Simulation summary

| Crystal | Space group | Method | Result |
|---|---|---|---|
| cadmium tellurate (CdTeO4) | Pbcn, No. 60 | the study of doping limits (r2SCAN, against HSE06's band edges) | p-type Fermi-level pinning energy above the valence-band maximum 1.43 eV |
| ZnLi2SiTe4 | I-4, No. 82 | the study of doping limits (r2SCAN+rVV10, against HSE06's band edges) | p-type Fermi-level pinning energy above the valence-band maximum 0.53 eV; n-type dopability limit below the conduction-band minimum (CBM) 1.09 eV; minimum of the electron and hole doping limits 0.53 eV |
| hexagonal InGaO3 | P63/mmc | the study of doping limits (r2SCAN, against HSE06's band edges) | p-type Fermi-level pinning energy above the valence-band maximum 1.22 eV; n-type dopability limit below the conduction-band minimum (CBM) -1.59 eV |
| CdSiN2 | I-42d | the study of doping limits (r2SCAN, against HSE06's band edges) | p-type Fermi-level pinning energy above the valence-band maximum 0.32 eV; n-type dopability limit below the conduction-band minimum (CBM) -0.04 eV; larger of the n-type and p-type doping limits 0.32 eV |
| half-Heusler NiZrSi | - | the study of doping limits (r2SCAN, against HSE06's band edges) | p-type Fermi-level pinning energy above the valence-band maximum 0.07 eV; n-type dopability limit below the conduction-band minimum (CBM) -0.57 eV |
| Hf2CN4 | P-3m1, No. 164 | the study of doping limits (r2SCAN, against HSE06's band edges) | p-type Fermi-level pinning energy above the valence-band maximum 0.70 eV; n-type dopability limit below the conduction-band minimum (CBM) 0.56 eV |
| Mg6O7 | P-3m1, No. 164 | the study of doping limits (r2SCAN, against HSE06's band edges) | p-type Fermi-level pinning energy above the valence-band maximum -0.56 eV |
| PbCa7O8 | Fm-3m, No. 225 | the study of doping limits (r2SCAN, against HSE06's band edges) | p-type Fermi-level pinning energy above the valence-band maximum 0.56 eV; n-type dopability limit below the conduction-band minimum (CBM) 2.21 eV |
| Mg12AsTe10Br | P-42m, No. 111 | the study of doping limits (r2SCAN+rVV10, against HSE06's band edges) | p-type Fermi-level pinning energy above the valence-band maximum 1.42 eV; n-type dopability limit below the conduction-band minimum (CBM) 0.98 eV; minimum of the electron and hole doping limits 0.98 eV |
| GaO | Pbca | the study of doping limits (r2SCAN, against HSE06's band edges) | p-type Fermi-level pinning energy above the valence-band maximum -0.10 eV; n-type dopability limit below the conduction-band minimum (CBM) -0.55 eV |
| Sn2KCsO3 | R-3m, No. 166 | the study of doping limits (r2SCAN+rVV10, against HSE06's band edges) | p-type Fermi-level pinning energy above the valence-band maximum -0.72 eV |
| Si4O7 | P3_2, No. 145 | the study of doping limits (r2SCAN, against HSE06's band edges) | p-type Fermi-level pinning energy above the valence-band maximum 0.27 eV |
| B-Nb2O5 | C2/c | the study of doping limits (r2SCAN, against HSE06's band edges) | p-type Fermi-level pinning energy above the valence-band maximum 1.82 eV; n-type dopability limit below the conduction-band minimum (CBM) -0.35 eV |
| MgZn4O5 | I-4m2 | the study of doping limits (r2SCAN, against HSE06's band edges) | p-type Fermi-level pinning energy above the valence-band maximum 0.15 eV; n-type dopability limit below the conduction-band minimum (CBM) -1.73 eV |
| KTaW6S14 | P-6 | the study of doping limits (r2SCAN+rVV10, against HSE06's band edges) | p-type Fermi-level pinning energy above the valence-band maximum 1.22 eV; n-type dopability limit below the conduction-band minimum (CBM) 0.99 eV; minimum of the electron and hole doping limits 0.99 eV |
| AgAu2Sc6Ga3O15 | Cm | the study of doping limits (r2SCAN, against HSE06's band edges) | p-type Fermi-level pinning energy above the valence-band maximum -0.85 eV; n-type dopability limit below the conduction-band minimum (CBM) 1.84 eV |
| DyTlS2 | R-3m, No. 166 | the study of doping limits (r2SCAN+rVV10, against HSE06's band edges) | p-type Fermi-level pinning energy above the valence-band maximum -0.86 eV; n-type dopability limit below the conduction-band minimum (CBM) 0.61 eV; larger of the n-type and p-type doping limits 0.61 eV |
| Be2TeSe | I-42d, No. 122 | the study of doping limits (r2SCAN+rVV10, against HSE06's band edges) | p-type Fermi-level pinning energy above the valence-band maximum -0.69 eV; n-type dopability limit below the conduction-band minimum (CBM) 0.51 eV; larger of the n-type and p-type doping limits 0.51 eV |
| anti-CdCl2-type caesium oxide | R-3m, No. 166 | the study of doping limits (r2SCAN+rVV10, against HSE06's band edges) | p-type Fermi-level pinning energy above the valence-band maximum 0.26 eV; n-type dopability limit below the conduction-band minimum (CBM) -0.82 eV |
| In4SbAs3 | Pmn21 | the study of doping limits (r2SCAN, against HSE06's band edges) | p-type Fermi-level pinning energy above the valence-band maximum -0.59 eV; n-type dopability limit below the conduction-band minimum (CBM) -1.16 eV |
| In2CdAs2Te | P3m1, No. 156 | the study of doping limits (r2SCAN+rVV10, against HSE06's band edges) | p-type Fermi-level pinning energy above the valence-band maximum 0.13 eV; n-type dopability limit below the conduction-band minimum (CBM) -0.70 eV |
| InBiSrBaS5 | Cmc2_1, No. 36 | the study of doping limits (r2SCAN+rVV10, against HSE06's band edges) | p-type Fermi-level pinning energy above the valence-band maximum 0.43 eV; n-type dopability limit below the conduction-band minimum (CBM) 0.60 eV; larger of the n-type and p-type doping limits 0.60 eV |
| Li3Ga2N3 | P63mc | the study of doping limits (r2SCAN, against HSE06's band edges) | p-type Fermi-level pinning energy above the valence-band maximum 0.97 eV; n-type dopability limit below the conduction-band minimum (CBM) 0.56 eV; minimum of the electron and hole doping limits 0.56 eV |
| SrMg2P2 | P-3m1 | the study of doping limits (r2SCAN, against HSE06's band edges) | p-type Fermi-level pinning energy above the valence-band maximum -0.01 eV; n-type dopability limit below the conduction-band minimum (CBM) -0.54 eV; larger of the n-type and p-type doping limits -0.01 eV |